An O atom (bonded to 2 In and 1 Ga; 2.89 Å from the defect) at an O vacancy holding two H (charge +2; as one H on metal and a hydroxyl; the missing O was bonded to 2 In and 1 Zn; nearest metals In at 2.1 Å, Zn at 2.1 Å, In at 2.2 Å, Ga at 2.9 Å and Zn at 3.4 Å) in a-InGaZnO4 obtained at a quenching rate of 3 K ps⁻¹ was studied in LAK on r²SCAN geometries (remark: such values missed their lab check; a learned potential made the glass), where its nuclear quadrupole coupling constant C_Q of ¹⁷O equals 4.51 MHz.